DFT results

Within r²SCAN, BaCaAu2As2 (space group P-3m1) is found to have a DOS(EF) (with SOC) of 0.04 per eV per atom.

Within r²SCAN, tetragonal PtCu₄Zn₅ (space group P4/mmm) is found to have a DOS(EF) (with SOC) of 0.24 per eV per atom and a cohesive energy including spin-orbit coupling of 3.00 eV per atom.

monoclinic Rb₂Cd₃SnP₄ (space group Cm) was studied in r2SCAN+rVV10, where its DOS(EF) (with SOC) equals 0.04 per eV per atom.

Within r²SCAN, Y2Co2Te (space group P63/mmc) is found to have a DOS(EF) (with SOC) of 0.36 per eV per atom.

V4WRh (space group C2/m) was studied in r²SCAN, where its DOS(EF) (with SOC) equals 0.57 per eV per atom and its cohesive energy including spin-orbit coupling equals 5.48 eV per atom.

orthorhombic Y₆AuIn₅ (space group Cmmm) was studied in r²SCAN, where its DOS(EF) (with SOC) equals 0.68 per eV per atom.

monoclinic Ca₃Pt₄In₇ (space group C2/m) was studied in r²SCAN, where its DOS(EF) (with SOC) equals 0.38 per eV per atom.

Within r²SCAN, trigonal LiPtBi₂ (space group P3̄m1) is found to have a DOS(EF) (with SOC) of 0.28 per eV per atom.

orthorhombic Ca₂NiIrSb₂ (space group Ibam) was studied in r²SCAN, where its DOS(EF) (with SOC) equals 0.45 per eV per atom.

Within r²SCAN, tetragonal SrAu₂Ge₂ (space group I4/mmm) is found to have a DOS(EF) (with SOC) of 0.30 per eV per atom.

trigonal HfZr₃Sn₂N₂ (space group P3m1) was studied in r²SCAN, where its DOS(EF) (with SOC) equals 0.41 per eV per atom.

tetragonal SrIrN (space group P4₂/mmc) was studied in r²SCAN, where its DOS(EF) (with SOC) equals 0.28 per eV per atom.